Simulation summary

formula & space group & functional & volume [Å³ per atom] \\
\hline
CoNiAg & I4mm, No. 107 & DFT (LDA) & 12.1 \\